Calculated properties

In₄Au₃ in I4̄3d, No. 220, neutral indium-site vacancy, 28-site supercell
functional: r²SCAN
mean radial displacement of the defect's first coordination shell (positive outward): -0.037 Å
greatest distance moved by any host atom: 0.490 Å

Li₂SO₄ in Cmcm, No. 63, neutral oxygen-site vacancy (2-fold site), 42-site supercell
functional: HSE
remark: doubtful: a label or description may not fit the structure that was computed
mean radial displacement of the defect's first coordination shell (positive outward): -0.077 Å

Al₈CuPt₂Ir in C222, No. 21, neutral aluminum on the platinum site (next to 8 Al and 2 Ir), 36-site supercell
functional: r²SCAN
mean radial displacement of the defect's first coordination shell (positive outward): 0.076 Å
greatest distance moved by any host atom: 0.238 Å

KH₂CoPO₅ in Pmn2₁, No. 31, neutral potassium-site vacancy, 40-site supercell
functional: r²SCAN
mean radial displacement of the defect's first coordination shell (positive outward): 0.044 Å
greatest distance moved by any host atom: 0.330 Å

Ga₇P₃AsSb₃ in P1, No. 1, neutral gallium-site vacancy (site 2 of 7), 42-site supercell
functional: r²SCAN
mean radial displacement of the defect's first coordination shell (positive outward): -0.509 Å
greatest distance moved by any host atom: 2.134 Å

Nb10Si7 in P-31m, neutral Si vacancy (6-fold site), 34-atom cell
functional: r²SCAN
mean radial displacement of the defect's first coordination shell (positive outward): -0.111 Å
greatest distance moved by any host atom: 0.114 Å

Au₃Pd₁₂Mo in P4/mmm, No. 123, neutral palladium-site vacancy (site 5 of 5), 32-site supercell
functional: r²SCAN
mean radial displacement of the defect's first coordination shell (positive outward): -0.036 Å
greatest distance moved by any host atom: 0.085 Å

CoHfSi in Pnma, No. 62, neutral cobalt on the silicon site, 24-site supercell
functional: r²SCAN
mean radial displacement of the defect's first coordination shell (positive outward): -0.034 Å
greatest distance moved by any host atom: 0.136 Å

In₅MnCa in P4/mmm, No. 123, neutral indium-site vacancy (12-fold site), 28-site supercell
functional: r²SCAN
mean radial displacement of the defect's first coordination shell (positive outward): -0.014 Å
greatest distance moved by any host atom: 0.044 Å

Y₂SrF₈ in P4/mmm, No. 123, neutral fluorine-site vacancy, 33-site supercell
functional: GGA-PBEsol
mean radial displacement of the defect's first coordination shell (positive outward): -0.018 Å
greatest distance moved by any host atom: 0.089 Å

ZrIBr₂ in Amm2, No. 38, neutral bromine-site vacancy (site 1 of 3), 32-site supercell
functional: r²SCAN+D3(BJ)
mean radial displacement of the defect's first coordination shell (positive outward): 0.245 Å
greatest distance moved by any host atom: 0.248 Å

MnTi₂Ba₃O₉ in P3̄m1, No. 164, neutral barium-site vacancy (site 1 of 2), 45-site supercell
functional: r²SCAN
mean radial displacement of the defect's first coordination shell (positive outward): 0.025 Å
greatest distance moved by any host atom: 0.149 Å

Al3P2Sb in P-4m2, neutral Sb-on-Al antisite (site 4 of 4), 48-atom cell
functional: r²SCAN
mean radial displacement of the defect's first coordination shell (positive outward): 0.256 Å
greatest distance moved by any host atom: 0.257 Å

SnFe₅ in P3̄m1, No. 164, neutral tin on the iron site (next to 8 Fe and 3 Sn), 36-site supercell
functional: GGA-PBEsol
mean radial displacement of the defect's first coordination shell (positive outward): 0.118 Å
greatest distance moved by any host atom: 0.266 Å

Ir₄Y₂Ge₃Si in P4̄m2, No. 115, neutral yttrium-site vacancy, 40-site supercell
functional: r²SCAN
mean radial displacement of the defect's first coordination shell (positive outward): -0.009 Å
greatest distance moved by any host atom: 0.056 Å

FeTa₂K₃O₉ in P3̄m1, No. 164, neutral tantalum-site vacancy, 30-site supercell
functional: r²SCAN
mean radial displacement of the defect's first coordination shell (positive outward): 0.204 Å
greatest distance moved by any host atom: 0.333 Å

TiZnO₃ in P1̄, No. 2, neutral zinc-site vacancy, 30-site supercell
functional: HSE
mean radial displacement of the defect's first coordination shell (positive outward): 0.114 Å
greatest distance moved by any host atom: 0.372 Å

FrCrN2 in Fd-3m, neutral Cr vacancy, 32-atom cell
functional: r²SCAN
mean radial displacement of the defect's first coordination shell (positive outward): 0.281 Å
greatest distance moved by any host atom: 0.281 Å

Ga₂AgLa₂ in C2/m, No. 12, neutral lanthanum-site vacancy (11-fold site), 30-site supercell
functional: r²SCAN
mean radial displacement of the defect's first coordination shell (positive outward): 0.010 Å
greatest distance moved by any host atom: 0.283 Å

Zn₄CdMg₂O₇ in R3m, No. 160, neutral oxygen-site vacancy (site 2 of 7), 42-site supercell
functional: HSE
mean radial displacement of the defect's first coordination shell (positive outward): -0.143 Å
greatest distance moved by any host atom: 0.238 Å

Al₆CuAg in Fm3̄m, No. 225, neutral aluminum-site vacancy, 32-site supercell
functional: r²SCAN
mean radial displacement of the defect's first coordination shell (positive outward): -0.038 Å
greatest distance moved by any host atom: 0.135 Å

PdF2-type CoF₂, neutral fluorine-site vacancy, 24-site supercell
functional: r²SCAN
remark: not the ground state
mean radial displacement of the defect's first coordination shell (positive outward): 0.053 Å
greatest distance moved by any host atom: 0.405 Å

Al₃Pd₂Y in P6/mmm, No. 191, neutral yttrium-site vacancy, 54-site supercell
functional: r²SCAN
mean radial displacement of the defect's first coordination shell (positive outward): 0.011 Å
greatest distance moved by any host atom: 0.075 Å

Ti3Ir2Si3 in Cmcm, neutral Ti-on-Si antisite (next to 2 Ir and 7 Ti), 48-atom cell
functional: r²SCAN
mean radial displacement of the defect's first coordination shell (positive outward): 0.088 Å
greatest distance moved by any host atom: 0.123 Å

VMoW₂Te₈ in P3m1, No. 156, neutral tellurium-site vacancy (site 2 of 8), 36-site supercell
functional: r²SCAN+rVV10
mean radial displacement of the defect's first coordination shell (positive outward): 0.483 Å
greatest distance moved by any host atom: 1.700 Å

SrNiH6 in R-3m, neutral Sr vacancy, 32-atom cell
functional: r²SCAN
mean radial displacement of the defect's first coordination shell (positive outward): 0.033 Å
greatest distance moved by any host atom: 0.243 Å

NiCdRb₂F₆ in Fm3̄m, No. 225, neutral cadmium on the nickel site, 40-site supercell
functional: GGA-PBEsol
remark: not the ground state
mean radial displacement of the defect's first coordination shell (positive outward): 0.122 Å
greatest distance moved by any host atom: 0.372 Å

ZnAuRh₂Ba₄ in P6̄m2, No. 187, neutral zinc-site vacancy, 32-site supercell
functional: r²SCAN
mean radial displacement of the defect's first coordination shell (positive outward): 0.250 Å
greatest distance moved by any host atom: 0.250 Å

Al8P6AsSb in Amm2, neutral Al vacancy (next to 4 P), 32-atom cell
functional: GGA-PBEsol
mean radial displacement of the defect's first coordination shell (positive outward): -0.080 Å
greatest distance moved by any host atom: 0.122 Å

ordered Ta₁.₂₅Nb₀.₇₅C in Cm, No. 8, neutral carbon-site vacancy (next to 3 Nb and 3 Ta), 36-site supercell
functional: r²SCAN
mean radial displacement of the defect's first coordination shell (positive outward): 0.040 Å
greatest distance moved by any host atom: 0.065 Å

GaZn₃Sr₄ in Pmm2, No. 25, neutral strontium-site vacancy (next to 2 Ga and 5 Zn), 32-site supercell
functional: r²SCAN
mean radial displacement of the defect's first coordination shell (positive outward): 0.064 Å
greatest distance moved by any host atom: 0.276 Å

LuSBr in Pmmn, neutral Br-on-S antisite, 24-atom cell
functional: r²SCAN+D3(BJ)
mean radial displacement of the defect's first coordination shell (positive outward): 0.115 Å
greatest distance moved by any host atom: 0.134 Å